According to HSEsol, cubic InCuCs2Br6 (Fm-3m) has a volume per atom of 30.4 A^3/atom.